When an H atom (of a hydroxyl; nearest O at 0.982 and 1.77 Å; its O has In at 2.20 Å (which has 4 O), In at 2.38 Å (6 O), In at 2.50 Å (5 O)) at interstitial H (charge -1; as a hydroxyl; nearest metals Ga at 2.4 Å, In at 2.6 Å, In at 2.8 Å, Ga at 2.8 Å and In at 2.8 Å) in underdense amorphous InGaZnO4 of density 5.53 g/cm³ is calculated with r²SCAN (remark: such values missed their lab check, which had only other elements; a learned potential made the glass; the structure isn't a minimum in HSE06; metals trap two of the electrons, and in HSE06 such forms are almost never as stable as charge +1; includes a lasting rearrangement of the glass), the ²H C_Q is 0.238 MHz and the electric-field-gradient (EFG) asymmetry η is 0.07.
We ran r²SCAN on an H atom (of a hydroxyl; nearest O at 0.970 and 2.37 Å; its O has Zn at 2.02 Å (which has 4 O), In at 2.21 Å (6 O), Zn at 2.26 Å (5 O)) at interstitial H (charge +1; as a hydroxyl; nearest metals Zn at 2.5 Å, Zn at 2.7 Å, Zn at 2.8 Å, In at 2.9 Å and Ga at 3.6 Å) in a-InGaZnO (In:Ga:Zn = 4:2:3) (remark: such values missed their lab check, which had only other elements; a learned potential made the glass) and found that its ²H C_Q is 0.288 MHz and its electric-field-gradient (EFG) asymmetry η is 0.01.
When an H atom (neighbours Zn at 1.65 Å (which has 3 O), Zn at 1.80 Å (3 O); nearest O at 2.51 and 2.60 Å) at interstitial H (charge -1; as H on metal; nearest metals Zn at 1.6 Å, Zn at 1.8 Å, Zn at 2.6 Å, Ga at 2.9 Å and Zn at 3.2 Å) in amorphous Ga-Zn oxide (Ga:Zn = 1:5) is calculated with r²SCAN (remark: such values missed their lab check, which had only other elements; a learned potential made the glass; usually not the lowest form at this charge), the ²H C_Q is 0.074 MHz and the electric-field-gradient (EFG) asymmetry η is 0.10.
When an H atom (neighbours Zn at 1.79 Å (which has 3 O), In at 1.92 Å (4 O); nearest O at 2.84 and 2.86 Å) at an O vacancy holding one H (charge +1; as H on metal; the missing O was bonded to 1 In and 2 Zn; nearest metals Zn at 1.9 Å, In at 2.1 Å, Zn at 2.4 Å, Zn at 3.0 Å and Zn at 3.0 Å) in a-InGaZnO (In:Ga:Zn = 1:3:6) is calculated with LAK on r²SCAN geometries (remark: such values missed their lab check, which had only other elements; a learned potential made the glass), the ²H C_Q is 0.035 MHz and the electric-field-gradient (EFG) asymmetry η is 0.75.